Calculated properties

compound & symmetry & functional & result \\
\hline
Fe17Dy2C3 & No. 166 & DFT-r2SCAN & n(Dy 5d) per atom summed over filled states 2.3; band center ε_5d − E_F of occupied Dy states -2.83 eV; n(Fe 3d) per atom summed over filled states 6.7; band center ε_3d − E_F of occupied Fe states -2.63 eV; n(C 2p) per atom summed over filled states 3.5; band center ε_2p − E_F of occupied C states -4.52 eV \\
BiRhSc & No. 216 & DFT-r2SCAN & n(Bi 6p) per atom summed over filled states 3.6; band center ε_6p − E_F of occupied Bi states -2.92 eV \\
Tl4SeI2 & Pbam & r²SCAN+rVV10 & n(Tl 6s) per atom summed over filled states 1.9; mean energy of the filled thallium 6s states measured from the valence band edge -4.66 eV; n(Tl 6p) per atom summed over filled states 1.0; n(Se 4p) per atom summed over filled states 4.5; mean energy of the filled selenium 4p states measured from the valence band edge -1.77 eV; n(I 5p) per atom summed over filled states 5.2 \\
IrAuIn3 & P2 & DFT-r2SCAN & n(In 5p) per atom summed over filled states 1.9; band center ε_5p − E_F of occupied In states -3.56 eV \\
Pu2ClF4 & No. 166 & r²SCAN+U & n(F 2p) per atom summed over filled states 5.5; band center ε_2p − E_F of occupied F states -7.75 eV \\
AcYRb2Se4 & No. 10 & r²SCAN+rVV10 & n(Rb 4p) per atom summed over filled states 6.0; mean energy of the filled rubidium 4p states measured from the valence band edge -10.25 eV; n(Y 4d) per atom summed over filled states 1.7; n(Ac 6d) per atom summed over filled states 1.8; n(Ac 5f) per atom summed over filled states 0.5; mean energy of the filled actinium 5f states measured from the valence band edge -2.12 eV \\
C12H10Cu2N4O8 & No. 14 & r²SCAN+rVV10 & n(N 2p) per atom summed over filled states 3.4; mean energy of the filled nitrogen 2p states measured from the valence band edge -5.39 eV; n(H 1s) per atom summed over filled states 0.7; mean energy of the filled hydrogen 1s states measured from the valence band edge -6.35 eV \\
C15H14AuCl2NS2 & No. 15 & r²SCAN+rVV10 & n(N 2p) per atom summed over filled states 2.8; mean energy of the filled nitrogen 2p states measured from the valence band edge -5.08 eV; n(H 1s) per atom summed over filled states 0.7; mean energy of the filled hydrogen 1s states measured from the valence band edge -5.04 eV; n(Au 5d) per atom summed over filled states 9.1; mean energy of the filled gold 5d states measured from the valence band edge -4.00 eV \\
InMg2Cs2Cl7 & No. 139 & r²SCAN+rVV10 & n(Cs 5p) per atom summed over filled states 6.0; mean energy of the filled cesium 5p states measured from the valence band edge -6.75 eV; n(In 5s) per atom summed over filled states 2.0; mean energy of the filled indium 5s states measured from the valence band edge -1.43 eV; n(In 5p) per atom summed over filled states 0.7; n(Cl 3p) per atom summed over filled states 5.7 \\
SnGaPt & No. 216 & DFT-r2SCAN & n(Sn 5s) per atom summed over filled states 1.3; band center ε_5s − E_F of occupied Sn states -7.75 eV; n(Sn 5p) per atom summed over filled states 2.4; band center ε_5p − E_F of occupied Sn states -3.94 eV \\
MnGdFrSe3 & No. 63 & r²SCAN+rVV10 & n(Gd 5d) per atom summed over filled states 1.9; n(Gd 4f) per atom summed over filled states 7.1; mean energy of the filled gadolinium 4f states measured from the valence band edge -4.50 eV; n(Mn 3d) per atom summed over filled states 5.4; mean energy of the filled manganese 3d states measured from the valence band edge -2.48 eV; n(Se 4p) per atom summed over filled states 4.9 \\
RbZnAlAs2 & Cmme & r²SCAN+rVV10 & n(Rb 4p) per atom summed over filled states 6.0; mean energy of the filled rubidium 4p states measured from the valence band edge -11.52 eV; n(Zn 3d) per atom summed over filled states 10; mean energy of the filled zinc 3d states measured from the valence band edge -7.12 eV; n(Al 3p) per atom summed over filled states 1.9; n(As 4s) per atom summed over filled states 1.7 \\
Ni4ZrAs2 & No. 136 & DFT-r2SCAN & n(Zr 4d) per atom summed over filled states 3.2; band center ε_4d − E_F of occupied Zr states -2.93 eV; n(Ni 3d) per atom summed over filled states 8.9; band center ε_3d − E_F of occupied Ni states -2.08 eV; n(As 4s) per atom summed over filled states 1.5; band center ε_4s − E_F of occupied As states -12.85 eV \\
RuRh4In5 & P4/mmm & DFT-r2SCAN & n(Ru 4d) per atom summed over filled states 7.6; band center ε_4d − E_F of occupied Ru states -1.71 eV; n(Rh 4d) per atom summed over filled states 8.5; band center ε_4d − E_F of occupied Rh states -2.53 eV; n(In 5s) per atom summed over filled states 0.9; band center ε_5s − E_F of occupied In states -6.92 eV \\
RbCuUTe3 & Cmcm & r²SCAN+rVV10 & n(Rb 4p) per atom summed over filled states 6.0; mean energy of the filled rubidium 4p states measured from the valence band edge -11.30 eV; n(Cu 3d) per atom summed over filled states 9.8; mean energy of the filled copper 3d states measured from the valence band edge -2.15 eV; n(U 6d) per atom summed over filled states 2.5; n(U 5f) per atom summed over filled states 3.0 \\
Al4Fe2Y3 & No. 2 & DFT-r2SCAN & n(Y 4d) per atom summed over filled states 2.2; band center ε_4d − E_F of occupied Y states -1.93 eV; n(Fe 3d) per atom summed over filled states 6.7; band center ε_3d − E_F of occupied Fe states -2.57 eV; n(Al 3p) per atom summed over filled states 2.4; band center ε_3p − E_F of occupied Al states -2.80 eV \\
Ga5Ta2 & No. 127 & DFT-r2SCAN & n(Ta 5d) per atom summed over filled states 4.2; band center ε_5d − E_F of occupied Ta states -2.81 eV; n(Ga 4s) per atom summed over filled states 1.0; band center ε_4s − E_F of occupied Ga states -7.06 eV; n(Ga 4p) per atom summed over filled states 2.1; band center ε_4p − E_F of occupied Ga states -3.94 eV \\
C14H14B2CuN2O8S4 & P-1 & r²SCAN+rVV10 & n(S 3p) per atom summed over filled states 4.3; mean energy of the filled sulfur 3p states measured from the valence band edge -3.27 eV \\
Sr2RuTaO6 & Fm-3m & DFT-r2SCAN & n(Ru 4d) per atom summed over filled states 6.2; band center ε_4d − E_F of occupied Ru states -3.09 eV; n(Ta 5d) per atom summed over filled states 2.5; band center ε_5d − E_F of occupied Ta states -6.12 eV; n(O 2p) per atom summed over filled states 5.1; band center ε_2p − E_F of occupied O states -4.94 eV \\
C13SbN2H11Br2 & Cm & r²SCAN+rVV10 & n(Sb 5s) per atom summed over filled states 1.8; mean energy of the filled antimony 5s states measured from the valence band edge -6.97 eV; n(Sb 5p) per atom summed over filled states 2.0; mean energy of the filled antimony 5p states measured from the valence band edge -2.66 eV; n(Br 4p) per atom summed over filled states 5.6; mean energy of the filled bromine 4p states measured from the valence band edge -1.13 eV \\
La3Zn3SbSi2O14 & P321 & DFT-r2SCAN & n(Sb 5s) per atom summed over filled states 0.7; mean energy of the filled antimony 5s states measured from the valence band edge -7.49 eV; n(Sb 5p) per atom summed over filled states 1.0; mean energy of the filled antimony 5p states measured from the valence band edge -4.21 eV; n(Si 3p) per atom summed over filled states 0.9; mean energy of the filled silicon 3p states measured from the valence band edge -4.18 eV \\
BaAg2O4 & I41/a & DFT-r2SCAN & n(Ag 4d) per atom summed over filled states 9.1; mean energy of the filled silver 4d states measured from the valence band edge -4.07 eV; n(Ba 5p) per atom summed over filled states 5.9; mean energy of the filled barium 5p states measured from the valence band edge -10.18 eV; n(O 2p) per atom summed over filled states 5.0; mean energy of the filled oxygen 2p states measured from the valence band edge -2.08 eV \\
ZrPd5 & Cmmm & DFT-r2SCAN & n(Zr 4d) per atom summed over filled states 2.7; band center ε_4d − E_F of occupied Zr states -3.25 eV; n(Pd 4d) per atom summed over filled states 9.3; band center ε_4d − E_F of occupied Pd states -2.89 eV \\
MoPbRbO5 & No. 15 & DFT-r2SCAN & n(Mo 4d) per atom summed over filled states 3.5; band center ε_4d − E_F of occupied Mo states -5.66 eV; n(O 2p) per atom summed over filled states 4.8; band center ε_2p − E_F of occupied O states -3.82 eV \\
Ti3ScSb2 & No. 107 & DFT-r2SCAN & n(Sb 5p) per atom summed over filled states 3.9; band center ε_5p − E_F of occupied Sb states -3.62 eV \\
Y2Ni4GeSb3 & P-4m2 & DFT-r2SCAN & n(Y 4d) per atom summed over filled states 2.2; band center ε_4d − E_F of occupied Y states -2.78 eV; n(Ni 3d) per atom summed over filled states 9.0; band center ε_3d − E_F of occupied Ni states -2.12 eV; n(Ge 4s) per atom summed over filled states 1.5; band center ε_4s − E_F of occupied Ge states -8.89 eV \\
InPd2Ba & No. 194 & DFT-r2SCAN & n(In 5p) per atom summed over filled states 2.3; band center ε_5p − E_F of occupied In states -2.45 eV \\
KSO2Br & No. 59 & r²SCAN+rVV10 & n(O 2p) per atom summed over filled states 4.7; mean energy of the filled oxygen 2p states measured from the valence band edge -4.20 eV \\
CuAlAt4 & I-4 & r²SCAN+rVV10 & n(Cu 3d) per atom summed over filled states 9.9; mean energy of the filled copper 3d states measured from the valence band edge -1.01 eV; n(Al 3p) per atom summed over filled states 1.8; mean energy of the filled aluminum 3p states measured from the valence band edge -5.38 eV; n(At 6p) per atom summed over filled states 5.2; mean energy of the filled astatine 6p states measured from the valence band edge -2.39 eV \\
Mg4Au & I4/m & DFT-r2SCAN & n(Au 5d) per atom summed over filled states 9.8; band center ε_5d − E_F of occupied Au states -5.32 eV \\
TlNa3F7 & No. 8 & DFT-r2SCAN & n(Tl 6s) per atom summed over filled states 0.6; band center ε_6s − E_F of occupied Tl states -5.01 eV; n(Tl 6p) per atom summed over filled states 0.5; band center ε_6p − E_F of occupied Tl states -2.85 eV; n(F 2p) per atom summed over filled states 5.6; band center ε_2p − E_F of occupied F states -1.86 eV \\
Sr2CmSbO6 & No. 14 & DFT-r2SCAN & per-atom curium 6d orbital population (occupied states) 1.3; ε_6d − E_VBM (Cm, occupied states) -3.41 eV; per-atom curium 5f orbital population (occupied states) 7.1; ε_5f − E_VBM (Cm, occupied states) -0.92 eV; n(Sb 5s) per atom summed over filled states 0.7; mean energy of the filled antimony 5s states measured from the valence band edge -8.27 eV \\